First-principles data

Q: What does DFT-HSE06 give for TiNiIn (P6₃/mmc)?
A: The formation energy is -0.26 eV per atom.

Task: estimate the DFT-r2SCAN result for MgTa₃C (Pm-3m).
Answer: formation energy -0.02 eV per atom

Task: estimate the SCAN result for CuNi₂Si (P4/mmm) (remark: doubtful: it includes the strain energy of another functional's geometry).
Answer: formation energy -0.34 eV per atom

Task: estimate the DFT-HSE06 result for Ta₂Nb₃VC₆ (P3m1) (remark: doubtful: it includes the strain energy of another functional's geometry).
Answer: formation energy -0.66 eV per atom

Task: estimate the r²SCAN+SOC result for NaLi2AgI4 (I-42m).
Answer: formation energy -1.22 eV per atom

Q: What does DFT-PBEsol give for Sc₂BaSnO₆ (R3)?
A: The formation energy is -2.87 eV per atom.

Task: estimate the DFT-HSE06 result for ZrTi2B6 (R-3m).
Answer: formation energy -1.10 eV per atom

Task: estimate the DFT-r2SCAN result for Ba₄Zn₂Sb₃P (Cm).
Answer: formation energy -1.07 eV per atom

Q: What does DFT-PBEsol give for La2YMoO6 (P1) (remark: not the ground state)?
A: The formation energy is -2.98 eV per atom.

Task: estimate the DFT-PBEsol result for PtSi₂ (Pnnm).
Answer: formation energy -0.50 eV per atom

Q: What does DFT (LDA) give for LiCaCoH6 (F-43m)?
A: The formation energy is -0.61 eV per atom.

Task: estimate the r²SCAN+D3(BJ) result for LaHfNO₂ (I2₁2₁2₁).
Answer: formation energy -3.16 eV per atom

Q: What does r²SCAN+D4 give for Zn₂CdSe₂Te (Cmc2₁)?
A: The formation energy is -0.71 eV per atom.

Task: estimate the DFT-HSE06 result for RuCo₂Al₃ (P4/mmm) (remark: doubtful: it includes the strain energy of another functional's geometry).
Answer: formation energy -0.60 eV per atom

Q: What does DFT-HSE06 give for ZrNiCdAl (P-6m2) (remark: doubtful: it includes the strain energy of another functional's geometry)?
A: The formation energy is -0.26 eV per atom.

Task: estimate the DFT (LDA) result for CsSnCl3 (I4/mcm).
Answer: formation energy -1.62 eV per atom